Crystal & Symmetry & Method & Closest Pt–Pt contact distance [Å] & Nearest-neighbour Pt–Ag distance [Å] & Nearest-neighbour Eu–Pt distance [Å] \\
\hline
cubic intermetallic EuPt4Ag & F-43m & DFT-r2SCAN & 2.67 & 3.14 & 3.15 \\